We ran r²SCAN on the (010) surface of Cu9O2(PO4)4(OH)2 [P-1] (ending in O over CuO, from the bulk band edges) and found that its CBM depth below vacuum is 5.82 eV.
We ran r²SCAN on the Ba2Sn(0 0 1) surface [Pnma] (outermost layer Ba, subsurface Sn, from the bulk band edges) and found that its CBM depth below vacuum is 1.87 eV.
We ran HSE on the CdZnSe2(0 0 1) surface [Pnma] (outermost layer Se, subsurface Cd, from the bulk band edges) and found that its CBM depth below vacuum is 4.40 eV.
We ran HSE on the CaSn2O5(0 0 1) surface [P-1] (outermost layer O, subsurface Sn, from the bulk band edges) and found that its CBM depth below vacuum is 5.23 eV.